β-Ga2O3 in C2/m, No. 12, O vacancy next to a N-for-O substitution (VO–NO), 4-fold Ga-coordinated O site (mean distance 2.01 Å) and 3-fold Ga-coordinated O site (mean distance 1.87 Å), total magnetic moment 0 μB for q = +3 and 1 μB for q = +2 | r2SCAN (remark: the pair isn't bound at some charges; one charge would lose its carrier to a band; from an extrapolated curve; such barriers missed their lab check, and real ones can be far lower) | classical e⁻ capture barrier (CCD curve crossing, q_initial = +3) 0.02 eV
one H atom on an otherwise adsorbate-free monoclinic ZrO2(-111) slab | transition-state theory on HSE06//r2SCAN+rVV10 with r2SCAN+rVV10's prefactor (remark: the same calculation in r2SCAN+rVV10 missed its lab check on barriers; it may desorb before it hops; the saddle lies beneath the surface) | k_hop,2 per path, second-easiest direction (T = 25 °C) 6.9e-21 s⁻¹ | k_hop,2 per path, second-easiest direction (T = 100 °C) 3.2e-14 s⁻¹ | k_hop,2 per path, second-easiest direction (T = 250 °C) 1.2e-06 s⁻¹ | k_hop,2 per path, second-easiest direction (T = 400 °C) 0.020 s⁻¹
amorphous In-Zn oxide (In:Zn = 1:3), O atom (bonded to 2 In and 2 Zn; 3.53 Å from the defect) at interstitial H (charge +1; as a hydroxyl; nearest metals Zn at 2.3 Å, Zn at 2.4 Å, Zn at 2.5 Å, Zn at 2.8 Å and In at 3.3 Å) | LAK on r2SCAN geometries (remark: such values missed their lab check; a learned potential made the glass; includes a lasting rearrangement of the glass) | oxygen-17 quadrupolar coupling C_Q 2.75 MHz
shorted capacitor of tetragonal (P42/nmc) Hf0.5Zr0.5O2 (100) between O-ended RuO2(100) electrodes, 8 cation planes thick, ordered alloy, clamped to the polar phase's lattice, pseudocubic indices, fourfold axis in the plane along the polar phase's long axis, rutile RuO2 strained to fit the film, abrupt single-domain model | r2SCAN+rVV10 (remark: not checked against measurements; an electrode reconstructed) | zero-field P_z of the mid-film structure (cubic fluorite reference) 1.2 μC/cm² | D at the film center 1.1 μC/cm² | mid-film strain along the film normal, referenced to bulk with identical in-plane lattice constants 0.1 %
OH-terminated α-cristobalite SiO2(101) bearing 4.9 single Si–OH groups per square nanometer, As atom (in a molecule with no bond to the surface; bonded to 3 C) of intact adsorbed AsEt3, 0.61 nm⁻² coverage | r2SCAN ΔSCF on r2SCAN+rVV10 geometries (remark: its lab check passed, but had no case like this; its calibration, in a metal, may not carry over) | As 3d5/2 core ionization energy (relative to the vacuum level of the surface with no adsorbate, calibrated using one experimental peak) 47.27 eV
zinc-blende GaAs in F-43m, C on As's site next to Ga on As's site, in its lowest form at each charge | HSE06 (remark: the spin is unsure) | relaxation volume of the defect with charge 0 -17.6 Å³ | biaxial strain coefficient of the defect formation energy ((001) plane, tensile positive), lowest value over all orientations, charge state 0 66 meV/% | upper bound over defect orientations of the formation energy change per unit tensile biaxial strain in the (001) plane, defect charge 0 122 meV/% | rate of change of the formation energy with uniaxial-stress tensile strain along [110], q = 0, lowest value over orientations 3 meV/% | rate of change of the formation energy with uniaxial-stress tensile strain along [110], q = 0, highest value over orientations 79 meV/%
In-Ga-Zn oxide (amorphous, 4:1:1 metal atomic ratio), O atom (bonded to 4 In; 3.39 Å from the defect) at an O vacancy with one H 4.0 Å away (charge -1; as H on metal; the missing O was bonded to 4 In; the metals nearest to the vacant site are In at 1.7 Å, In at 1.9 Å, In at 2.0 Å, Zn at 3.7 Å and Ga at 3.8 Å) | HSE06 on r2SCAN geometries (remark: such values missed their lab check; a learned potential made the glass; metals trap two of the electrons, and in HSE06 such forms are almost never as stable as charge +1) | oxygen-17 quadrupolar coupling C_Q -2.74 MHz
splitting of an adsorbed C2H4 molecule into 2 CH2 adspecies on Co/Si-terminated CoSi2(110) | harmonic transition-state theory on r2SCAN+rVV10//rev-vdW-DF2 (remark: the same calculation in rev-vdW-DF2 missed its lab check on barriers) | log10 of the forward rate constant in s⁻¹ at 200 °C 1.5 | log10 of the forward rate constant in s⁻¹ at 300 °C 3.5 | log10 of the forward rate constant in s⁻¹ at 400 °C 5.0 | lg(k_rev/s⁻¹) at 300 °C, site-normalised, unit coverages 0.0 | log10 of the reactive sticking probability at 300 °C -0.3
metal–insulator–metal stack of o-Hf0.5Zr0.5O2 and two W(001) contacts, enriched in oxygen by 6.0 atoms per nm², W atom (bonded to 1 C at 1.92 Å, 2 O at 2.00 to 2.15 Å and 5 W at 2.71 to 3.40 Å; bonded to the added C; 0.3 Å outside the electrode's outer plane that the polarization points towards) at C on O's site (in the electrode's outer plane that the polarization points towards) in a stack | r2SCAN ΔSCF (remark: atoms' shifts narrowly missed their lab check; one small model of the interface; the stack has a lower, rebuilt form; atoms move off their sites) | W 4f7/2 BE (vs. E_F, calibrated to one measured line) 31.57 eV | W 4f XPS chemical shift from the mean line of the electrode interior in the defect-free stack 0.59 eV
the first intermediate in the aqueous cleavage of the Sn-O bond of SnF3-OSi(OH)3 (a cluster model of a silicate of Sn) by HF with H3O⁺, 3 further explicit waters, etchant at 1 mol/L, its parts already together, a path on which the metal first binds the new group; at this point: with the bond whole and a new group other than water on the metal | B3LYP-D4/C-PCM | Sn(central)–O(leaving) bond length 1.990 Å
dissociation of adsorbed H2 into 2 adsorbed H atoms on Rh(211) at an O precoverage of 7.5 nm⁻², slab cell with a surface area of 1.07 nm² | optB88-vdW//rev-vdW-DF2 (remark: the same calculation in rev-vdW-DF2 missed its lab check on clean surfaces' barriers; any barrier to entering the layer is left out) | transition-state energy relative to the gas-phase reactant -0.18 eV
adsorbed Sb monomer on clean α-Al2O3(0001) | rev-vdW-DF2 (remark: not checked against measurements) | atomic adsorption energy with respect to the isolated atom (negative means binding) -1.233 eV
diamond-cubic Ge in Fd-3m, No. 227, As–vacancy pair (VGe–AsGe), at the measured lattice, charge -2, spin 1/2, about Cs symmetry, nucleus: Ge with 4 Ge at 2.46 to 2.53 Å, 2.53 Å from the atom with the most spin, mean of 2 alike | HSE06 (remark: probably depends on the cell's size; sensitive to the k-mesh; the isotropic part lacks core polarization) | principal HFCC A(⁷³Ge), smallest in magnitude -22.6 MHz | ⁷³Ge principal hyperfine coupling constant of intermediate magnitude -23.4 MHz | germanium-73 hyperfine interaction along the principal axis of strongest coupling -33.5 MHz
N_O point defect close to the interface of amorphous SiO2 on amorphous InGaZnO4, 2-coordinated site (all Si) in amorphous SiO2, 5.5 Å away from interface 1 | HSE06 (remark: one site in one model) | total spin magnetization in charge state +4 1 μB | minimum bond length at the N atom (N–O bond), charge state +4 1.137 Å | IAO atomic charge of N for the defect in charge state +4 0.10 e | max. Hirshfeld spin per atom (N, q = +4) 0.62 μB
Si(110), with one H on each top Si atom, etch step (*Si)(*SiH)SiBr2 → the surface without it + SiBr2(g) (SiBr2 leaving; once the site has reacted with 1 HBr), 1.25 nm² cell | HSE06-D3(BJ)//r2SCAN+rVV10 (remark: r2SCAN+rVV10 missed its lab check on desorption) | reaction energy E_rxn with the separated products as the final state 1.62 eV | desorption energy E_des of the volatile product 0.64 eV
gaseous Nb(NtBu)Cl3, name: (tert-butylimido)trichloroniobium | binary-encounter-Bethe (BEB) theory on G0W0 levels//ωB97X-D3(BJ) (remark: not checked against measurements) | total EI cross section (12 eV) 0.432 Å² | total EI cross section (15 eV) 3.62 Å² | total EI cross section (20 eV) 10.3 Å² | total EI cross section (30 eV) 19.5 Å² | total EI cross section (50 eV) 26.6 Å² | total EI cross section (70 eV) 28.0 Å²
single W adatom on bare WC(0001), ending in W | transition-state theory on rev-vdW-DF2 with r2SCAN+rVV10's prefactor (remark: the same calculation in r2SCAN+rVV10 missed its lab check on barriers) | hop frequency per pathway in the easiest direction at 25 °C 1300 s⁻¹ | hop frequency per pathway in the easiest direction at 100 °C 93000 s⁻¹ | hop frequency per pathway in the easiest direction at 250 °C 1.2e+07 s⁻¹ | hop frequency per pathway in the easiest direction at 400 °C 1.7e+08 s⁻¹
amorphous In-Ga-Zn oxide (In:Ga:Zn = 3:1:1), In atom (bonded to 6 O; 3.42 Å from the defect) at an O vacancy (charge +2; the missing O was bonded to 1 In and 2 Ga; nearest metals Ga at 2.1 Å, Ga at 2.2 Å, In at 2.8 Å, In at 3.4 Å and In at 3.5 Å) | r2SCAN (remark: not checked against measurements; a learned potential made the glass; without the cell's charged background, about 0.2 eV higher per unit of positive charge; with the core hole its sign may differ) | initial-state chemical shift of the In 1s binding energy from its mean in the defect-free film 0.01 eV | initial-state In 1s core-level binding energy shift relative to the same atom in the defect-free structure 0.05 eV
c-Ge (Fd-3m) at a substitutional Be doping level of 3.4×10²⁰ cm⁻³ (atomic fraction 0.781%), neutral dopants in a periodic supercell, undoped r2SCAN lattice parameters, without SOC, CBM taken at L | r2SCAN (remark: not checked against measurements) | scattering potential of the dopant for valence band holes (product of cell volume and r.m.s. matrix element, wave vector change 0.48 Å⁻¹, 0.28 eV from the band edge) 71 eV Å³
amorphous oxide of Ga and Zn in the atomic ratio 2:1, H atom (neighbours Zn at 1.76 Å (which has 3 O), Ga at 1.80 Å (3 O); nearest O at 2.64 and 2.67 Å) at an O vacancy holding one H (charge 0; as H on metal; the missing O was bonded to 2 Ga and 1 Zn; nearest metals Ga at 1.8 Å, Zn at 2.0 Å, Ga at 2.4 Å, Ga at 2.6 Å and Zn at 3.2 Å) | r2SCAN (remark: not checked against measurements; a learned potential made the glass; it may ionize in a larger cell; this form is never the stable one in HSE06) | isotropic ¹H HFCC 105 MHz | ¹H hyperfine coupling tensor principal component (smallest in magnitude) 99.0 MHz | intermediate-magnitude principal value of the ¹H hyperfine tensor 100 MHz | strongest principal hyperfine coupling to the hydrogen-1 nucleus 115 MHz
free-standing wz-ZnO(0001) (bulk space group P6_3mc, thickness of 6 cation layers), 2 H⁺ on the negative surface balanced by as many OH⁻ on the positive surface, adsorbed in a 36 Å² (2×2) cell | r2SCAN+rVV10 (remark: not checked against measurements) | mean Bader charge of the cations in cation layer 1 from the face the polarization points toward 1.29 e | mean Bader charge of the cations in cation layer 2 from the face the polarization points toward 1.27 e | mean Bader charge of the cations in cation layer 3 from the face the polarization points toward 1.27 e | mean Bader charge of the cations in cation layer 4 from the face the polarization points toward 1.27 e | mean Bader charge of the cations in cation layer 5 from the face the polarization points toward 1.27 e | mean Bader charge of the cations in cation layer 6 from the face the polarization points toward 1.26 e
HfO2:Gd (Pca2₁, 6.25% cation-site substitution, 1.56% of O sites vacant for charge balance), (111)-oriented film at -1% epitaxial strain, biaxial, one Hf30Gd2O63 special quasirandom structure, uniform switching through the t-phase | LDA (remark: the same calculation in r2SCAN+rVV10 missed its lab check; real films switch at far lower fields) | intrinsic switching field from the maximum slope of the energy path, forward 13.5 MV/cm | E_c,int from the path's maximum slope, backward direction 10.9 MV/cm
In-Ga-Zn oxide (amorphous, 3:2:1 metal atomic ratio), O vacancy holding two H (charge +2) | r2SCAN (remark: not checked against measurements; a learned potential made the glass; with the core hole its sign may differ) | 1σ scatter in the initial-state O 1s XPS binding-energy shift among 8 sites, each averaged over the O within 4 Å of the defect other than hydroxyl O, relative to the same atoms without it 0.07 eV
Al(CH3)Cl* → Al(CH3)* + Cl* step on Al-terminated D0₂₃-ZrAl3(110) | rev-vdW-DF2 (remark: this method missed its lab check) | intrinsic activation energy of the surface step, from the adsorbed reactant 0.12 eV
reaction SiF2(CH3)(N(CH3)2) + HF → SiF3N(CH3)2 + CH4 in the gas phase | transition-state theory with Eckart tunneling on ωB97M-V//ωB97X-D3(BJ) (remark: this method missed its lab check on rates) | log10 of the high-pressure-limit rate constant (cm³ molecule⁻¹ s⁻¹) at 100 °C -32.1 | log10 of the high-pressure-limit rate constant (cm³ molecule⁻¹ s⁻¹) at 200 °C -28.3 | log10 of the high-pressure-limit rate constant (cm³ molecule⁻¹ s⁻¹) at 300 °C -25.8 | log10 of the high-pressure-limit rate constant (cm³ molecule⁻¹ s⁻¹) at 400 °C -24.0
short-circuited capacitor of tetragonal P4mm PbTiO3 (001) between a SrO-terminated SrRuO3(001) bottom electrode and an Ag(001) top electrode, 17 cation layers ending in TiO2, cubic perovskite SrRuO3 and fcc Ag coherently strained to the film, ideal abrupt interfaces, single-domain, P ↓ spontaneously reversed from P ↑ | RPBE on r2SCAN+rVV10 geometries (remark: not checked against measurements; the top electrode is strained by up to 5.0%; sensitive to the k-mesh; carriers spilled into the film in r2SCAN+rVV10, so barriers and fields reflect a pinned band edge, not the interface) | E_z in the film (+z along the out-of-plane polarization) -3.4 MV/cm
zinc-blende Si0.5Ge0.5, Cr-for-Si substitution (CrSi), an ordered alloy, charge 0, spin 1, about Td symmetry, nucleus: Si with 4 Ge at 2.40 Å, 7.86 Å from the atom with the most spin, mean of 12 alike | HSE06 (remark: may be spin-contaminated) | local spin population from Voronoi analysis -0.011 electrons | spin-up minus spin-down s occupation in the atom's PAW sphere -0.001 electrons | p contribution to the site's PAW-sphere spin magnetisation -0.004 electrons
monoclinic HfO2, Lu-for-Hf substitution next to a C-for-O substitution (LuHf–CO), minimum-energy configuration at every charge state | DD-r2SCAN (remark: its two charges lie on unlike sites or axes; not checked against measurements) | charge-state transition level (+3/+2) referenced to the VBM 2.97 eV | dε(+3/+2)/dP, referenced to the VBM -41 meV/GPa | d[E_C − ε(+3/+2)]/dP 49 meV/GPa
metal-ferroelectric-metal stack of (111)-oriented Pca2_1 Hf0.5Zr0.5O2 and Ir(111) electrodes at zero bias, 6 cation planes thick, ordered alloy, fcc Ir strained to fit the film, abrupt single-domain model, polarization counted from cubic fluorite, with 1/2 O removed and 1/2 F added for each outermost cation at its top interface, polarized toward the top interface, at the interface that the polarization points away from | r2SCAN+rVV10 (remark: not checked against measurements) | out-of-plane separation Δz between the film's outermost cations and the electrode's terminating plane 2.94 Å | out-of-plane buckling of the electrode's atomic layer adjacent to the film 0.14 Å | net Bader charge on the half of the electrode adjacent to the interface 0.68 e/nm² | mean Bader charge q_Bader of the film's outermost O -1.21 e | z(outermost O) − z(outermost cations) in the film (z pointing outward) 1.01 Å
gaseous CoCl2(C2H4), name: dichloro(ethylene)cobalt | G0W0@ωB97X-D3(BJ)//ωB97X-D3(BJ) (remark: not checked against measurements) | vertical ionization energy from occupied level 19 (counted from the HOMO, degenerate levels as one) 14.6 eV | vertical ionization energy from occupied level 20 (counted from the HOMO, degenerate levels as one) 15.1 eV | vertical ionization energy from occupied level 21 (counted from the HOMO, degenerate levels as one) 16.4 eV | vertical ionization energy from occupied level 22 (counted from the HOMO, degenerate levels as one) 16.4 eV | vertical ionization energy from occupied level 23 (counted from the HOMO, degenerate levels as one) 17.9 eV | vertical ionization energy from occupied level 24 (counted from the HOMO, degenerate levels as one) 17.9 eV
C in Fd-3m, No. 227, interstitial C next to Al on a lattice site (C_i–Al_C), charge -2, Cs symmetry, local vibrational mode: the 4th highest of 5 found about its light atoms, mostly of atoms other than the defect's C | r2SCAN (remark: the defect has a further local mode, which wasn't calculated) | fractional contribution to the mode kinetic energy from one C neighbor 1.32 Å from the defect's C 0.39 | mode kinetic energy fraction on the top contributor of 3 nearby C atoms 0.25 | modal KE fraction (nearby C, 2nd highest value of 3) 0.14 | fractional contribution to the mode kinetic energy from one C neighbor 1.39 Å from the defect's C 0.07 | fraction of the mode's kinetic energy on a nearby C atom (3rd largest contribution among 3 such atoms) 0.06
tetragonal (P42/nmc) ZrO2 with Tm on 6.25% of the cation sites and compensating vacancies on 1.56% of the O sites, stress-free, one quasi-random Zr30Tm2O63 cell | r2SCAN+rVV10 (remark: not checked against measurements) | smallest pseudocubic lattice constant 5.094 Å | intermediate-length cell edge in the pseudocubic setting 5.099 Å | longest cell edge in the pseudocubic setting 5.179 Å